DFT results

HISS run on K2BrCl [P4/mmm], 1 + 1 superlattice finished: calculated band gap = 6.51 eV
r²SCAN run on CaPd2SiP [I4mm] finished: calculated band gap = 0.00 eV
SCAN run on tetragonal BaGa₃Al [I4mm, No. 107] finished: calculated band gap = 0.00 eV
r²SCAN run on FeNiGe2 [P6/mmm], 1 + 1 superlattice finished: calculated band gap = 0.00 eV